Simulation summary

When triclinic Zr<sub>3</sub>CuAu<sub>2</sub>Ga<sub>3</sub>Sn<sub>3</sub> [P-1] is calculated with LDA, the computed E<sub>g</sub> is 0.00 eV.

We ran r²SCAN on orthorhombic BaPdSb<sub>2</sub> [Cmcm] and found that its volume is 28.5 A^3/atom.

We ran HISS on rhombohedral Au<sub>3</sub>TeSe<sub>3</sub>Br [R3m] and found that its computed E<sub>g</sub> is 1.61 eV.

We ran mBEEF on tetragonal VPd<sub>2</sub>Ag [P4/mmm] and found that its E<sub>form</sub> is -0.22 eV atom⁻¹.

We ran BEEF-vdW on monoclinic ZrS<sub>2</sub>Br<sub>2</sub> [C2/m] (-1% (001) biaxial strain) and found that its computed minimum direct band gap is 1.561 eV.

We ran SOGGA on HfCoCuAl [Pmm2] and found that its DOS near E<sub>F</sub> (about ±0.2 eV) is 0.680 states/eV per atom and its Fermi velocity averaged over the Fermi surface is 3.598 10⁵ m/s.

When tetragonal BaPb<sub>3</sub>O<sub>4</sub> [I4mm] (+1.5% uniaxial deformation along [100], cell otherwise fixed) is calculated with r²SCAN, the computed E<sub>g</sub> is 2.28 eV.

We ran SCAN+rVV10 on cubic MgHfF<sub>6</sub> [Fm-3m] and found that its electron effective mass is 0.62 mₑ.